Calculated properties

LAK + Landauer transport predicts that the ruthenium-containing Σ = 3 (112)[11̄0] symmetrical tilt boundary in face-centred cubic Cu (substitutional solute on the Cu site, 3.19 atoms nm⁻²) (remark: the same calculation in r2SCAN missed its lab check on pure metals' clean boundaries; may not be converged) has a specific resistance added to the clean boundary's of 0.477 fΩ m², a specific resistance of 0.586 fΩ m², a mean electron reflection probability of 39.7 % and a Landauer conductance per area of 0.6775 ×10¹⁵ S/m².

r2SCAN+rVV10 gives the etch step CH3F(g) → CH3 (on 1 O) + F (on 1 Sn) (CH3F breaking its C-F bond) on bare rutile SnO2(110) (1.29 nm² cell) (remark: not checked against measurements; sensitive to the slab's thickness) an activation barrier (from the adsorbed state) of 1.48 eV, a transition-state energy (relative to the separated reactants) of 0.54 eV and a reverse barrier of 2.83 eV.

r2SCAN + T-matrix and Boltzmann transport gives a substitutional Mo atom in diamond cubic silicon in Fd3̄m (charge state 0, 2 unpaired spins, defect concentration 1e20 cm⁻³) (remark: this method missed its lab check; leaves out scattering by the defect's spin or reorientation) a lattice thermal conductivity at 200 K of 102 W/(m K), a lattice thermal conductivity at 400 K of 57.4 W/(m K) and a lattice thermal conductivity at 600 K of 41.0 W/(m K).

harmonic transition-state theory on RPBE//rev-vdW-DF2 predicts that cleavage of hydrogen from surface-bound CH₂OH, with HCHO and H both staying adsorbed, on CoSi₂(111) terminated by silicon has a log10 of the forward rate constant in s⁻¹ (200 °C) of 3.8, a log10 of the forward rate constant in s⁻¹ (300 °C) of 5.3, a log10 of the forward rate constant in s⁻¹ (400 °C) of 6.3 and a log10 of the backward rate constant in s⁻¹ (300 °C, per site at unit coverages) of 4.2.